DFT results

* Ge₂HfN₄ (No. 166): DFT-r2SCAN magnetic moment per atom 0.00 Bohr magnetons per atom
* LiRhSbSc (No. 216): DFT-HSE06 calculated min. direct gap 1.48 eV
* Fe₃Mn₂O₂₄Sr₄Y₄Zr₃ (No. 9), (111) facet: DFT-r2SCAN (remark: may be polar) surface energy 1.26 J/m^2
* IrO₁₂Sc₂Ti₃ (No. 150): r²SCAN+U V/N 11.0 Å3/atom
* I₃InV (No. 62): r²SCAN+U+rVV10 bulk modulus B0 27 GPa
* Ti2Co3RhIn2 (P4/nmm): DFT-r2SCAN V/N 14.4 Å3/atom
* Br₈GeSb (No. 2): r²SCAN+rVV10 ρ_calc 4.03 g/cm3, energy relative to competing phases 17 meV per atom, atomization energy per atom 2.45 eV/atom
* NiSi2Se5F (C2/m): r²SCAN+rVV10 ρ_calc 4.25 g/cm3, energy relative to competing phases 53 meV per atom, atomization energy per atom 4.03 eV/atom, DOS at the Fermi level 0.13 per eV per atom
* N₄SiSnZn₂ (No. 82): r²SCAN+rVV10 ρ_calc 5.93 g/cm3, energy relative to competing phases 25 meV per atom, atomization energy per atom 4.42 eV/atom
* Ca₂CuFe₂O₇Sr (No. 123): r²SCAN+U modulus of rigidity 60 GPa, Young's modulus (Y) 157 GPa
* Mn3FeB2 (Fmm2), (110) surface: DFT-r2SCAN surface energy 2.38 J/m^2
* GaPtSi₂ (No. 139): DFT-r2SCAN V/N 17.3 Å3/atom